Calculated properties

CaLaIr4As4 in P4/mmm, +4.5% biaxial strain in the (001) plane, other dimensions held by PBEsol => theoretical band gap 0.00 eV
HfO8TiZr2 in I4/mmm by GW (G0W0@r²SCAN) => theoretical band gap 3.08 eV
Ga4ScTa2 in I4/mmm, (001) in-plane biaxial strain of +1.5%, no out-of-plane cell relaxation by r2SCAN => theoretical band gap 0.00 eV
CuLaN3 in R-3m, constrained to the LaCuO3 lattice by AM05 => theoretical band gap 0.00 eV
Pt5SSe8Te in P3m1, (0001) in-plane biaxial strain of +2.25%, no out-of-plane cell relaxation by GFN1-xTB (tight binding) => theoretical band gap 0.00 eV
HgS4Zn3 in P-43m, P-43m-type ordering by mTASK => theoretical band gap 2.67 eV
CeMgP2Pt2 in P-3m1 by HSE06 => theoretical band gap 0.00 eV
SrTlO6Br in P312 by optB88-vdW => theoretical band gap 0.34 eV